First-principles data

formula	case	functional	remark	quadrupole coupling C_Q of ¹⁷O [MHz]	field-gradient asymmetry η
a-InGaZnO₄ obtained at a quenching rate of 3 K ps⁻¹	O atom (bonded to 1 In and 2 Zn; 1.83 Å from the defect) at an O vacancy (charge +2; the missing O was bonded to 2 In, 1 Ga and 1 Zn; nearest metals In at 2.4 Å, In at 2.5 Å, Zn at 2.5 Å, Ga at 2.9 Å and Ga at 3.4 Å)	r2SCAN meta-GGA	such values missed their lab check; a learned potential made the glass	5.54	0.82